At the HSE level, the (11-20) SnSi₃C₄ surface (P3m1, no. 156) (8.0 Å slab) shows a conduction band minimum below the vacuum level of 4.24 eV.
At the GGA-PBE level, the (111) fluorite-type CoSi₂ surface (15.3 Å slab) shows a density of electronic states g(E) within roughly 0.2 eV on either side of the Fermi level of 0.459 states/eV per atom.
At the r²SCAN level, the (11-20) TiNbCN surface (R3m, no. 160) (7.7 Å slab) shows a surface energy σ of 3.10 J m⁻².
According to MACE-MPA-0 (machine-learned potential), Fe₂CoNi (I-4m2, no. 119) (remark: without LO-TO splitting) has a highest optical phonon frequency at Γ of 241 1/cm.
According to GGA-PBE, the (11-20) PtCuAl₃ surface (P3m1, no. 156) (4.2 Å slab) has a surface energy σ of 1.21 J m⁻².
At the PBE+D3 level, neutral V_O (3-fold site) in Au₂ZnSiO₄ (P-3m1, no. 164) (32-atom supercell, referenced to the pure elements) (remark: doubtful: it includes the strain energy of another functional's geometry) shows an E_form of 6.18 eV.
At the LDA level, the (001) Li₂PtF₆ surface (P4₂/mnm, no. 136) (9.2 Å slab) shows a calculated lowest direct band-gap energy E_dir of 2.385 eV.
At the GGA-PBE level, neutral V_W in WMoS₂Se₂ (P-6m2, no. 187) (24-atom host supercell) (remark: doubtful) shows a total magnetization of the cell of 0.000 μ_B.
At the GGA-PBEsol level, the (10-10) wurtzite MgS surface (P6₃mc, no. 186) (10.5 Å slab) shows a surface energy σ of 0.59 J m⁻².
At the PET-OMat-S (machine-learned potential) level, SnPbSi₄C₃Ge₃ (Cm, no. 8) shows a θD from elastic constants of 319.5 K.
At the GGA-PBE level, Cu_Zn in wurtzite ZnSe (P6₃mc, no. 186) (doped with 5.56% copper and biaxially strained by +2% in the (0001) plane) (remark: doubtful) shows a total magnetization of the cell of 0.250 μ_B and a maximum site-projected spin moment of 0.088 μ_B.
At the r²SCAN level, a 2D slab of Bi₂Sb₄Te₉ shows a calculated maximum gap around the Fermi energy of 0.943 eV and a calculated HOMO-LUMO energy gap ΔEHL of 0.943 eV.